DFT results

| formula | space group | functional | Ge 4p PDOS per atom integrated over occupied states | DOS-weighted average of E − E$_F$ over occupied Ge 4p states [eV] |
|---|---|---|---|---|
| BaZn3Ge2 | C2/m | r2SCAN | 4.0 | -2.97 |